Calculated properties

Calculations on cubic aluminum monophosphide (110) (9.7 Å film) with r²SCAN yield a CBM depth below vacuum of 4.69 eV.
Calculations on the scandium aluminum bromide ScAlBr$_6$ (R$\bar{3}$, #148) with PBE yield an electron band mass of 1.11 m_0.
Calculations on CuPt-type In$_{0.5}$Al$_{0.5}$P (11$\bar{2}$0) (8.1 Å film) with PET-OMAD-S (machine-learned potential) yield an E$_{surf}$ of 0.80 J/m2.
With r²SCAN, we obtain for the neutral V$_{Ba}$ defect in barium sodium osmium oxide Ba$_2$NaOsO$_6$ (Fm$\bar{3}$m, #225) (30-atom cell, from the pure elements) (remark: doubtful: it includes the strain energy of another functional's geometry) an E$_{form}$ of 6.84 eV.